EAM (force field) predicts that Pd4MgAl3 (Im-3m) has a maximum zone-centre phonon frequency ω_max of the modelled cell of 349.0 cm⁻¹ and a PdAl–PdMg mixing energy (Pm-3m endmembers as reference) of -4.753 meV/atom. DFT-HSE06 gives the (100) surface of tetragonal BiIn2Ti5 (I4/mmm) (4.2 Å thick film) a theoretical band-gap energy of 0.00 eV. DFT-PBEsol gives Mo2Ru3Co2 (P3m1) a cell parameter a of 2.686 Å and a c-axis lattice parameter of 29.49 Å. DFT-PBEsol predicts that Ag on the Rh site in tetragonal Al4RhSrSi2 (P4/mmm) (25% Ag-doped) has a density of states N(E) averaged over approximately E_F ± 0.4 eV of 0.268 states/eV per atom. DFT-PBEsol gives F on the O site in pyrite IrO2 (6.25% F-doped) a density of states N(E) averaged over approximately E_F ± 0.4 eV of 0.593 states/eV per atom. DD-RSH-CAM predicts that Ta on the Ti site in monoclinic Al2TiCl8 (C2/c) (site fraction 1/4) (remark: doubtful) has a theoretical maximum bandgap in the neighbourhood of the Fermi energy of 4.211 eV. DFT-r2SCAN gives EuGa (C2/m) (remark: doubtful: it includes the strain energy of another functional's geometry) an E_form of -0.55 eV per atom. DFT-HSE06 gives Pb substituting for Nb in ZrNbMn4 (F-43m) (1 in 4) a density of states N(E) averaged over approximately E_F ± 0.4 eV of 0.572 states/eV per atom, a spin polarization near E_F of 5.43 % and a max. atomic spin moment m_s of 4.086 Bohr magnetons. HISS gives Ir on the Pt site in cubic AlPt2 (Fm-3m) (site fraction 1/16) a density of states N(E) averaged over approximately E_F ± 0.4 eV of 0.258 states/eV per atom. DFT-HSE06 gives hexagonal FeNi3 (P63/mmc) a max. atomic spin moment m_s of 3.460 Bohr magnetons. In the lab, FeNi3 (Cu3Au type, Pm-3m) shows an ordered moment of 2.99 μB (for Fe, ordered state). DFT-r2SCAN predicts that orthorhombic AlHf3C (Cmcm) has a density of states N(E) averaged over approximately E_F ± 0.4 eV of 0.493 states/eV per atom. DFT-r2SCAN gives a neutral Pd vacancy (8-fold site) in Ca2ScPd3As4 (P-4m2) (40-atom cell) a density of states N(E) averaged over approximately E_F ± 0.4 eV of 0.386 states/eV per atom.